First-principles data

- CrFeY2O6(211) slab (P2_1/c): r²SCAN+U surface energy γ 1.53 J/m^2
- Ga2Mg2Se5(0001) slab (P-3m1): r²SCAN+rVV10 surface energy γ 0.13 J/m^2
- LiHfAu4 (C2/m), (11-2) surface: DFT-r2SCAN surface energy γ 1.06 J/m^2
- AlGaZnO4(001) slab (Imma): DFT-r2SCAN surface energy γ 1.44 J/m^2